Computed values

Task: estimate the vdW-DF result for monoclinic ordered Ba₀.₅Sr₀.₅Bi₂O₆ (C2/m, monoclinic) (remark: doubtful: it includes the strain energy of another functional's geometry).
Answer: enthalpy of mixing ΔH_mix from the P3̄1m end members SrBi₂O₆ and BaBi₂O₆ 5.028 meV atom⁻¹